First-principles data

Q: What does rev-vdW-DF2//r²SCAN+rVV10 give for F$_{2}$ on an aminated monoclinic HfO$_{2}$(001) slab with 3.8 bridging NH$_{2}$ and 3.8 bridging OH per nm² (adsorbed without dissociation, 0.95/nm²) (remark: not checked against measurements; the surface is metastable, as it has a lower form; at best metastable, as a reacted form is lower in r2SCAN+rVV10)?
A: The binding energy to the surface (negative if bound) is -0.48 eV.